At the HSE06 level, Sc2BC2 (I4/mmm, tetragonal) (r2SCAN-optimized geometry) shows a product of bulk resistivity and electron mean free path for current along a, with constant mean free path of 21.0 ×10⁻¹⁶ Ω m², a ρ₀λ product along c (constant mean free path approximation) of 11.2 ×10⁻¹⁶ Ω m² and a resistivity-mean free path product ρλ in the constant-λ approximation (from the orientationally averaged conductivity) of 16.3 ×10⁻¹⁶ Ω m².

At the r2SCAN level, Ti2Rh (I4/mmm) (r2SCAN structure) shows a product of bulk resistivity and electron mean free path for current along a, with constant mean free path of 12.9 ×10⁻¹⁶ Ω m², a ρ₀λ product along c (constant mean free path approximation) of 22.1 ×10⁻¹⁶ Ω m² and a resistivity-mean free path product ρλ in the constant-λ approximation (from the orientationally averaged conductivity) of 15.0 ×10⁻¹⁶ Ω m².

According to LAK, Li3Pd (Fm-3m, cubic) (r2SCAN-optimized geometry) has a ρ₀λ figure of merit in the constant-mean-free-path approximation of 13.3 ×10⁻¹⁶ Ω m².

According to r2SCAN+SOC, shandite Ni3Pb2S2 (r2SCAN-optimized geometry) has a product of bulk resistivity and electron mean free path for current along a, with constant mean free path of 30.4 ×10⁻¹⁶ Ω m², a ρ₀λ product along c (constant mean free path approximation) of 41.3 ×10⁻¹⁶ Ω m² and a resistivity-mean free path product ρλ in the constant-λ approximation (from the orientationally averaged conductivity) of 33.3 ×10⁻¹⁶ Ω m².

According to r2SCAN, Be4B (P4/nmm) (r2SCAN structure) has a product of bulk resistivity and electron mean free path for current along a, with constant mean free path of 11.5 ×10⁻¹⁶ Ω m², a ρ₀λ product along c (constant mean free path approximation) of 26.1 ×10⁻¹⁶ Ω m² and a resistivity-mean free path product ρλ in the constant-λ approximation (from the orientationally averaged conductivity) of 14.1 ×10⁻¹⁶ Ω m².

According to TASK, Cu2Cd Laves phase (P63/mmc, hexagonal) (remark: not checked against measurements) has a product of bulk resistivity and electron mean free path for current along a, with constant mean free path of 8.92 ×10⁻¹⁶ Ω m², a ρ₀λ product along c (constant mean free path approximation) of 10.9 ×10⁻¹⁶ Ω m² and a direction-averaged ρ₀λ product (constant mean free path approximation) of 9.50 ×10⁻¹⁶ Ω m².

At the HSE06 level, CuS2 (Pnnm) (remark: not checked against measurements) shows a product of bulk resistivity and electron mean free path for current along a, with constant mean free path of 9.63 ×10⁻¹⁶ Ω m², a ρ₀λ product along b (constant mean free path approximation) of 14.9 ×10⁻¹⁶ Ω m², a ρ₀λ product along c (constant mean free path approximation) of 13.3 ×10⁻¹⁶ Ω m² and a direction-averaged ρ₀λ product (constant mean free path approximation) of 12.2 ×10⁻¹⁶ Ω m².

According to r2SCAN, Ni2In3 (P-3m1, trigonal) (r2SCAN-optimized geometry) has a product of bulk resistivity and electron mean free path for current along a, with constant mean free path of 12.9 ×10⁻¹⁶ Ω m², a ρ₀λ product along c (constant mean free path approximation) of 19.8 ×10⁻¹⁶ Ω m² and a resistivity-mean free path product ρλ in the constant-λ approximation (from the orientationally averaged conductivity) of 14.6 ×10⁻¹⁶ Ω m².

At the r2SCAN+SOC level, parkerite-type Pd3Bi2Se2 (r2SCAN-relaxed structure, c < b < a) shows a resistivity-mean free path product ρλ in the constant-λ approximation (from the orientationally averaged conductivity) of 29.6 ×10⁻¹⁶ Ω m².

According to HSE06, CaCu5-type LaCu5 (remark: not checked against measurements) has a product of bulk resistivity and electron mean free path for current along a, with constant mean free path of 14.2 ×10⁻¹⁶ Ω m², a ρ₀λ product along c (constant mean free path approximation) of 6.45 ×10⁻¹⁶ Ω m² and a direction-averaged ρ₀λ product (constant mean free path approximation) of 10.1 ×10⁻¹⁶ Ω m².

At the r2SCAN level, Mg3Hg (R32) (r2SCAN structure) shows a product of bulk resistivity and electron mean free path for current along a, with constant mean free path of 17.0 ×10⁻¹⁶ Ω m², a ρ₀λ product along c (constant mean free path approximation) of 18.7 ×10⁻¹⁶ Ω m² and a resistivity-mean free path product ρλ in the constant-λ approximation (from the orientationally averaged conductivity) of 17.5 ×10⁻¹⁶ Ω m².

At the r2SCAN level, NbRh3 (Pm-3m, cubic) (remark: not checked against measurements) shows a ρ₀λ figure of merit in the constant-mean-free-path approximation of 9.44 ×10⁻¹⁶ Ω m².

According to HSE06, CuAu I (remark: not checked against measurements; the lattice has imaginary phonons at 295 K in one or more functionals) has a product of bulk resistivity and electron mean free path for current along a, with constant mean free path of 7.78 ×10⁻¹⁶ Ω m², a ρ₀λ product along c (constant mean free path approximation) of 9.01 ×10⁻¹⁶ Ω m² and a direction-averaged ρ₀λ product (constant mean free path approximation) of 8.15 ×10⁻¹⁶ Ω m².

At the HSE06 level, Ta6S (P-1, triclinic) (relaxed using the r2SCAN functional, a the shortest axis and b the longest) shows a resistivity-mean free path product ρλ in the constant-λ approximation (from the orientationally averaged conductivity) of 35.8 ×10⁻¹⁶ Ω m².

At the r2SCAN+SOC level, Na2AuSn3 (P63/mmc) (r2SCAN structure) shows a product of bulk resistivity and electron mean free path for current along a, with constant mean free path of 83.3 ×10⁻¹⁶ Ω m², a ρ₀λ product along c (constant mean free path approximation) of 88.2 ×10⁻¹⁶ Ω m² and a resistivity-mean free path product ρλ in the constant-λ approximation (from the orientationally averaged conductivity) of 84.9 ×10⁻¹⁶ Ω m².

According to LAK, CoPdP (P4/nmm, tetragonal) (r2SCAN-optimized geometry) has a product of bulk resistivity and electron mean free path for current along a, with constant mean free path of 32.4 ×10⁻¹⁶ Ω m², a ρ₀λ product along c (constant mean free path approximation) of 32.6 ×10⁻¹⁶ Ω m² and a resistivity-mean free path product ρλ in the constant-λ approximation (from the orientationally averaged conductivity) of 32.5 ×10⁻¹⁶ Ω m².

According to LAK, Na2CdPb (F-43m, cubic) (r2SCAN-optimized geometry) has a ρ₀λ figure of merit in the constant-mean-free-path approximation of 65.7 ×10⁻¹⁶ Ω m².

According to r2SCAN, D022 NbPd3 (r2SCAN-optimized geometry) has a product of bulk resistivity and electron mean free path for current along a, with constant mean free path of 11.6 ×10⁻¹⁶ Ω m², a ρ₀λ product along c (constant mean free path approximation) of 19.6 ×10⁻¹⁶ Ω m² and a resistivity-mean free path product ρλ in the constant-λ approximation (from the orientationally averaged conductivity) of 13.4 ×10⁻¹⁶ Ω m².

At the r2SCAN level, Ca2Pd2Ag (Immm, orthorhombic) (r2SCAN-optimized geometry with lattice parameters a < b < c) shows a product of bulk resistivity and electron mean free path for current along a, with constant mean free path of 15.7 ×10⁻¹⁶ Ω m², a ρ₀λ product along b (constant mean free path approximation) of 15.5 ×10⁻¹⁶ Ω m², a ρ₀λ product along c (constant mean free path approximation) of 22.3 ×10⁻¹⁶ Ω m² and a resistivity-mean free path product ρλ in the constant-λ approximation (from the orientationally averaged conductivity) of 17.3 ×10⁻¹⁶ Ω m².

At the HSE06 level, Li3In2 (R-3m, rhombohedral) (r2SCAN-optimized geometry) shows a product of bulk resistivity and electron mean free path for current along a, with constant mean free path of 15.5 ×10⁻¹⁶ Ω m², a ρ₀λ product along c (constant mean free path approximation) of 21.9 ×10⁻¹⁶ Ω m² and a resistivity-mean free path product ρλ in the constant-λ approximation (from the orientationally averaged conductivity) of 17.2 ×10⁻¹⁶ Ω m².

According to HSE06, LuZn3 (Pnma) (r2SCAN structure, axes b < a < c) has a product of bulk resistivity and electron mean free path for current along a, with constant mean free path of 15.2 ×10⁻¹⁶ Ω m², a ρ₀λ product along b (constant mean free path approximation) of 12.8 ×10⁻¹⁶ Ω m², a ρ₀λ product along c (constant mean free path approximation) of 25.2 ×10⁻¹⁶ Ω m² and a resistivity-mean free path product ρλ in the constant-λ approximation (from the orientationally averaged conductivity) of 16.4 ×10⁻¹⁶ Ω m².

At the HSE06 level, Li2AgSn (Fm-3m, cubic) (r2SCAN-optimized geometry) (remark: the lattice has imaginary phonons at 295 K in one or more functionals) shows a ρ₀λ figure of merit in the constant-mean-free-path approximation of 10.8 ×10⁻¹⁶ Ω m².

At the HSE06 level, Li2CdSn (Fm-3m, cubic) (r2SCAN-optimized geometry) (remark: the lattice has imaginary phonons at 295 K in one or more functionals) shows a ρ₀λ figure of merit in the constant-mean-free-path approximation of 12.7 ×10⁻¹⁶ Ω m².

At the PBEsol level, Ba5Sn3 (I4/mcm, tetragonal) (r2SCAN-optimized geometry) shows a product of bulk resistivity and electron mean free path for current along a, with constant mean free path of 82.9 ×10⁻¹⁶ Ω m², a ρ₀λ product along c (constant mean free path approximation) of 240 ×10⁻¹⁶ Ω m² and a resistivity-mean free path product ρλ in the constant-λ approximation (from the orientationally averaged conductivity) of 106 ×10⁻¹⁶ Ω m².

According to LAK, CaAg (Cmcm, orthorhombic) (remark: not checked against measurements) has a product of bulk resistivity and electron mean free path for current along a, with constant mean free path of 16.4 ×10⁻¹⁶ Ω m², a ρ₀λ product along b (constant mean free path approximation) of 14.8 ×10⁻¹⁶ Ω m², a ρ₀λ product along c (constant mean free path approximation) of 10.1 ×10⁻¹⁶ Ω m² and a direction-averaged ρ₀λ product (constant mean free path approximation) of 13.2 ×10⁻¹⁶ Ω m².

At the r2SCAN level, Bi2Ta3S6 (P63/mcm, hexagonal) (r2SCAN-optimized geometry) shows a product of bulk resistivity and electron mean free path for current along a, with constant mean free path of 30.8 ×10⁻¹⁶ Ω m², a ρ₀λ product along c (constant mean free path approximation) of 50.6 ×10⁻¹⁶ Ω m² and a resistivity-mean free path product ρλ in the constant-λ approximation (from the orientationally averaged conductivity) of 35.5 ×10⁻¹⁶ Ω m².

According to r2SCAN, YRu3B2 (P6/mmm) (r2SCAN structure) has a product of bulk resistivity and electron mean free path for current along a, with constant mean free path of 13.0 ×10⁻¹⁶ Ω m², a ρ₀λ product along c (constant mean free path approximation) of 8.63 ×10⁻¹⁶ Ω m² and a resistivity-mean free path product ρλ in the constant-λ approximation (from the orientationally averaged conductivity) of 11.1 ×10⁻¹⁶ Ω m².

According to r2SCAN+SOC, BaAl2Si2 (I4/mmm, tetragonal) (r2SCAN-optimized geometry) has a product of bulk resistivity and electron mean free path for current along a, with constant mean free path of 37.8 ×10⁻¹⁶ Ω m², a ρ₀λ product along c (constant mean free path approximation) of 43.6 ×10⁻¹⁶ Ω m² and a resistivity-mean free path product ρλ in the constant-λ approximation (from the orientationally averaged conductivity) of 39.5 ×10⁻¹⁶ Ω m².

At the r2SCAN+SOC level, LuZnSn2 (P4/nmm) (r2SCAN structure) shows a product of bulk resistivity and electron mean free path for current along a, with constant mean free path of 13.6 ×10⁻¹⁶ Ω m², a ρ₀λ product along c (constant mean free path approximation) of 20.3 ×10⁻¹⁶ Ω m² and a resistivity-mean free path product ρλ in the constant-λ approximation (from the orientationally averaged conductivity) of 15.2 ×10⁻¹⁶ Ω m².

At the LAK level, Pu2C3-type lanthanum sesquicarbide (r2SCAN-optimized geometry) shows a ρ₀λ figure of merit in the constant-mean-free-path approximation of 51.1 ×10⁻¹⁶ Ω m².

At the LAK level, SrCu2Si2 (I4/mmm, tetragonal) (r2SCAN-optimized geometry) shows a product of bulk resistivity and electron mean free path for current along a, with constant mean free path of 13.9 ×10⁻¹⁶ Ω m², a ρ₀λ product along c (constant mean free path approximation) of 10.5 ×10⁻¹⁶ Ω m² and a resistivity-mean free path product ρλ in the constant-λ approximation (from the orientationally averaged conductivity) of 12.6 ×10⁻¹⁶ Ω m².

At the r2SCAN level, ZrCuSn (Pnma, orthorhombic) (DFT-r2SCAN optimised structure, b0 < a0 < c0) shows a product of bulk resistivity and electron mean free path for current along a, with constant mean free path of 14.4 ×10⁻¹⁶ Ω m², a ρ₀λ product along b (constant mean free path approximation) of 27.8 ×10⁻¹⁶ Ω m², a ρ₀λ product along c (constant mean free path approximation) of 29.3 ×10⁻¹⁶ Ω m² and a resistivity-mean free path product ρλ in the constant-λ approximation (from the orientationally averaged conductivity) of 21.5 ×10⁻¹⁶ Ω m².